{"compound": "low-cristobalite SiO2(101) (single-silanol coverage: 4.9 nm⁻²)", "system": "band of the bend of OH bonded to Hf and Si (one mode per cell) at the reacting site after the step O-HfBr3* + H → O-HfBr2* + HBr (earlier: HfBr4 binds at O-H and loses Br as HBr), supercell cross-section 1.6 nm²", "method": "rev-vdW-DF2", "remark": "not checked against measurements; the product may have lower forms", "surface-normal component of the infrared intensity per cell [km/mol]": 95}